First-principles data

[LAK on r2SCAN geometries] a-InGaZnO₄ (low density, 5.24 g/cc), O atom (bonded to 1 In and 2 Ga; 2.60 Å from the defect) at an O vacancy (charge 0; the missing O was bonded to 2 Ga and 1 Zn; nearest metals Ga at 1.6 Å, Ga at 1.7 Å, Zn at 2.6 Å, Ga at 3.3 Å and Zn at 3.5 Å) (remark: such values missed their lab check; a learned potential made the glass): ¹⁷O quadrupole coupling constant (C_Q) = 4.75 MHz
[r²SCAN] amorphous In-Ga-Zn-O (In:Ga:Zn = 1:1:2), O atom (neighbours Zn at 1.84 Å (which has 4 O), Zn at 1.98 Å (4 O), Zn at 2.03 Å (4 O), In at 2.24 Å (5 O); 2.6 Å from the defect) at an O vacancy holding two H (charge 0; as two H on metals; the missing O was bonded to 2 In and 2 Zn; nearest metals Zn at 2.1 Å, Zn at 2.2 Å, In at 2.2 Å, In at 2.5 Å and Zn at 3.5 Å) (remark: such values missed their lab check; a learned potential made the glass): ¹⁷O quadrupole coupling constant (C_Q) = 2.49 MHz, quadrupolar asymmetry parameter η_Q = 0.87
[LAK on r2SCAN geometries] amorphous In-Ga-Zn-O (In:Ga:Zn = 1:3:2), O atom (bonded to 1 In and 2 Ga; 3.23 Å from the defect) at an O vacancy holding one H (charge -1; as H on metal; the missing O was bonded to 1 In and 2 Ga; nearest metals Ga at 1.5 Å, Ga at 1.7 Å, In at 2.7 Å, Zn at 3.1 Å and In at 3.5 Å) (remark: such values missed their lab check; a learned potential made the glass; metals trap two of the electrons, and in HSE06 such forms are almost never as stable as charge +1): ¹⁷O quadrupole coupling constant (C_Q) = 5.66 MHz
[HSE06 on r2SCAN geometries] amorphous In-Ga-Zn-O (In:Ga:Zn = 4:1:1), O atom (bonded to 4 In; to 3 In without the defect; 2.40 Å from the defect) at an O vacancy holding one H (charge -1; as H on metal; the missing O was bonded to 4 In; nearest metals In at 1.8 Å, In at 2.0 Å, In at 2.6 Å, In at 2.8 Å and In at 3.4 Å) (remark: such values missed their lab check; a learned potential made the glass; it may ionize in a larger cell; metals trap two of the electrons, and in HSE06 such forms are almost never as stable as charge +1): ¹⁷O quadrupole coupling constant (C_Q) = 2.57 MHz
[LAK on r2SCAN geometries] amorphous In-Ga-Zn oxide (In:Ga:Zn = 2:1:1), O atom (bonded to 1 In, 1 Ga and 2 Zn at 1.85 to 2.20 Å), defect-free, quenched sample 3 (remark: such values missed their lab check; a learned potential made the glass): ¹⁷O quadrupole coupling constant (C_Q) = 2.78 MHz
[HSE06 on r2SCAN geometries] amorphous In-Ga oxide (In:Ga = 1:2), O atom (bonded to 1 In and 2 Ga; 3.29 Å from the defect) at interstitial H (charge -1; as H on metal; nearest metals Ga at 1.5 Å, In at 3.0 Å, In at 3.0 Å, Ga at 3.1 Å and Ga at 3.2 Å) (remark: such values missed their lab check; a learned potential made the glass; usually not the lowest form at this charge): ¹⁷O quadrupole coupling constant (C_Q) = 6.18 MHz
[HSE06 on r2SCAN geometries] amorphous In-Ga-Zn oxide (In:Ga:Zn = 4:2:3), O atom (bonded to 2 In and 2 Zn; 3.37 Å from the defect) at an O vacancy (charge +2; the missing O was bonded to 1 Ga and 2 Zn; nearest metals Zn at 2.0 Å, Ga at 2.1 Å, Zn at 2.3 Å, In at 3.5 Å and Ga at 3.6 Å) (remark: such values missed their lab check; a learned potential made the glass): ¹⁷O quadrupole coupling constant (C_Q) = -2.31 MHz